compound; symmetry; system; functional; remark; enthalpy of formation [eV atom⁻¹]
Mg2Cd4Y3Ag3; Imm2; -; OFR2; -; -0.3
orthorhombic Pb3S2Se; #71; -; PET-OMat-S (machine-learned potential); -; -0.6
monoclinic HfZr2TiTe8; #10; nanosheet, 1-layer slab; HSE06+D3(BJ); doubtful: it includes the strain energy of another functional's geometry; -0.8
Cu3ZnAl2; Imma; -; PET-OMAD-S (machine-learned potential); -; -0.2
tetragonal LaRhBN; #129; -; DFT-HSE06; doubtful: it includes the strain energy of another functional's geometry; -1.2
orthorhombic YScIr; #62; -; vdW-DF3-opt2; doubtful: it includes the strain energy of another functional's geometry; -0.8
orthorhombic Cs3RbAu4O4; #44; -; MACE-MPA-0 (machine-learned potential); -; -0.9
tetragonal Nb5Te4; #87; -; PET-OMat-S (machine-learned potential); -; -0.4
Cd2HgSeTe2; Cm; -; MS2; doubtful: it includes the strain energy of another functional's geometry; -0.4
hexagonal HfPtAl; #189; -; DFT-HSE06; doubtful: it includes the strain energy of another functional's geometry; -1.2
monoclinic VFe2S4; #8; -; DFT-PBEsol; -; -0.8
monoclinic CaBiBS4; #12; -; PET-OMat-S+D3(BJ) (machine-learned potential); -; -1.0
orthorhombic BaPb2; #62; -; MS-PBEl; doubtful: it includes the strain energy of another functional's geometry; -0.5
orthorhombic MgZnHg2SeTe3; #25; -; MACE-MPA-0 (machine-learned potential); -; -0.5
orthorhombic ZrTa2MoS8; #25; -; HSE06+D3(BJ); -; -1.3
tetragonal CaPtSiGe2; #107; -; DFT-HSE06; doubtful: it includes the strain energy of another functional's geometry; -0.6